DFT results

## AgCrTe2 (#166), (10-10) surface, 5.7 Å thick
r²SCAN+rVV10 results
net spin moment: 0.8 Bohr magnetons per atom

## LaTi2O6 (I-42m)
LDA+U results
cell volume per atom: 13 Å^3/atom